Computed values

| crystal | symmetry | method | energy of mixing ΔE_mix (reference states: Cd5S2Te3 and Zn5S2Te3, both in space group Imm2) [meV per atom] |
|---|---|---|---|
| ordered Zn0.8Cd0.2S0.4Te0.6 | Cm | PBEsol+D3 | 0.651 |